Calculated properties

When Nb4SnSr23O32 [No. 8] is calculated with HSE06 (remark: the magnetic order is undecided), the largest atomic moment is 0.45 μB, the magnetisation is 0.00 T and the lead of parallel spins over the best other order is -2 meV per magnetic atom. When CrPb15S48 [No. 8] is calculated with HSE06, the calculated band gap is 1.2 eV. When SnPdSe2 [No. 12] is calculated with r2SCAN+rVV10, the formation energy is -0.3 eV per atom. We ran r2SCAN+rVV10 on HfCuKTe3 [No. 63] and found that its shear modulus is 20 GPa and its Young's modulus is 49 GPa.